| Formula | Method | Closest Pt(ads)–Si(surf) contact [angstrom] | d$_{min}$(Pt_ads-Pt_surf) [angstrom] | Closest C(ads)–Si(surf) contact [angstrom] | Maximum C-C bond length within the adsorbate [angstrom] | d$_{max}$(Pt-C) within the adsorbate [angstrom] |
|---|---|---|---|---|---|---|
| Pt(cyclo[CCHCHCHCH]) adsorbed on Si-terminated PtSi(011) (axes b < a < c) | rev-vdW-DF2 | 2.32 | 2.77 | 1.89 | 1.54 | 2.36 |